{"compound": "NbHfSi₂O₇", "space_group": "C2, No. 5", "system": "same cell size and shape as HfVSi₂O₇", "method": "DFT (PBEsol)", "DOS within ~0.4 eV of E_F [states/eV per atom]": 0.415}
{"compound": "MoV", "space_group": "P4/nmm, No. 129", "system": "superlattice, 2/2 stacking", "method": "DFT (r2SCAN)", "DOS within ~0.4 eV of E_F [states/eV per atom]": 0.827, "ħω_p (directional average) [eV]": 7.265, "ω_p (basal plane) [eV]": 7.354, "ω_p ∥ c [eV]": 7.084, "(ρλ)_avg over directions [10⁻¹⁶ Ω m²]": 6.448, "ρλ perpendicular to the c-axis [10⁻¹⁶ Ω m²]": 6.211}